Simulation summary

formula	symmetry	theory	magnetisation [T]	spin polarisation at Fermi level [%]
orthorhombic Fe3 Ni4	Immm, #71	r2SCAN	1.72	-63
orthorhombic Ca7 Co6 Fe2 O24 Sr1	Amm2, #38	r2SCAN+U	0.49	100